With r2SCAN+rVV10, we obtain for BCrF5 (C2) a volume of 11.5 A^3/atom. Calculations on AlMn3O8Tl (R-3m) with r2SCAN+rVV10 yield a volume of 14.2 A^3/atom. Calculations on ordered CdSe0.5S0.5 (I-42d) with DFT-HSE06 yield a volume of 27.2 A^3/atom. Calculations on EuPdAl2 (Cmcm) with DFT-r2SCAN yield a volume of 21.0 A^3/atom.